First-principles data

| Compound | Space group | Case | Theory | Mean-field Curie temperature from the magnetic force theorem [K] |
|---|---|---|---|---|
| Mn₃Fe₃Si₂P | #189 | transition: Curie | PBE force theorem, mean field | 1361 |
| MgNi₁₁ intermetallic | #164 | transition: Curie | PBE force theorem, mean field | 333 |
| Co₆Rh intermetallic | #148 | transition: Curie | PBE force theorem, mean field | 1518 |
| HfMnP (hafnium manganese phosphide) | #62 | transition: Curie | PBE force theorem, mean field | 860 |
| Fe3Rh | Fm-3m | transition: Curie | PBE force theorem, mean field | 1814 |
| LiFeCr4Se8 | F-43m | transition: Curie | PBE force theorem, mean field | 411 |
| double perovskite Ca₂FeOsO₆ | #14 | transition: Curie | PBE force theorem, mean field | 815 |
| WMnB (tungsten manganese boride) | #62 | transition: Curie | PBE force theorem, mean field | 672 |
| SrMn₂H₆ (strontium manganese hydride) | #109 | transition: Curie | PBE force theorem, mean field | 1322 |
| HfZrFe4 | F-43m | transition: Curie | PBE force theorem, mean field | 1285 |
| Co₂NiPt intermetallic | #131 | transition: Curie | PBE force theorem, mean field | 1287 |
| Fe₃Co₃Si₂ (iron cobalt silicide) | #115 | transition: Curie | PBE force theorem, mean field | 1468 |
| Co₆Zn intermetallic | #148 | transition: Curie | LDA force theorem, mean field | 1132 |
| Co₂TaGa intermetallic | #225 | transition: Curie | PBE force theorem, mean field | 485 |
| FeV(BO₃)₂ | #148 | transition: Curie | PBE force theorem, mean field | 417 |
| Sc₂HfFe₆ intermetallic | #74 | transition: Curie | PBE force theorem, mean field | 1272 |